Compound; Space group; Case; Functional; Remark; Total spin population on the H atoms [electrons]; Total spin population on the La atoms [electrons]; Total spin population on the O atoms [electrons]; Total spin population on the Si atoms [electrons]; Total spin population on the Zr atoms [electrons]
ZrSiO4; I41/amd; La on Zr's site next to interstitial H, charge -1, spin 1/2, about C1 symmetry; r2SCAN on HSE06 geometries; this charge is never the stable one; 0.01; 0.00; 0.20; 0.02; 0.76